- first intermediate in the aqueous cleavage of the Si-As bond of SiH2(OH)-AsH2 (a cluster model of arsenic-doped silicon) by F⁻ with NH4⁺, 3 further explicit waters, etchant at 1 mol/L, its parts already together, associative path; at this point: adduct: B3LYP-D4/C-PCM Si–As(leaving group) distance 2.405 Å, Si-F bond length (entering group) 1.839 Å, entering group–reaction centre–leaving group bond angle 88 °